Simulation summary

BaSr2Te3 (C2/c) | hybrid DFT (HSE06) | formation energy: -2.0 eV per atom